First-principles data

* Ca₂VO₃ (Immm): r2SCAN lattice constant a 3.269 Å, lattice constant b 4.643 Å, lattice constant c 9.773 Å, density 4.010 g/cm³, mean distance to the nearest neighbour 2.259 Å
* BaRu2Ge2 (Fddd): r2SCAN lattice constant a 6.478 Å, lattice constant b 10.58 Å, lattice constant c 12.62 Å, density 7.447 g/cm³, mean distance to the nearest neighbour 2.606 Å, shortest distance from Ba to its first shell of neighbours 3.423 Å